First-principles data

ωB97X-D3(BJ) gives the homogeneous gas reaction Ta(CH3O)5 + NH2 → Ta(CH3O)4(HCHO) + NH3 (abstraction route) a Ta Hirshfeld charge (first product) of 0.88 e, a N-H bond length in the second product (bond formed by the reaction) of 1.01 angstrom, a N-H Mayer BO (bond formed, product 2) of 1.00 and a Hirshfeld charge on N in the second product of -0.33 e.
ωB97X-D3(BJ) gives the gas-phase abstraction TaBr5 + GeH3 → TaBr4 + GeH3Br a Ta Hirshfeld charge (first product) of 0.42 e, a Ge-Br bond length in the second product (bond formed by the reaction) of 2.30 angstrom, a Ge-Br Mayer BO (bond formed, product 2) of 1.01 and a Hirshfeld charge on Ge in the second product of 0.30 e.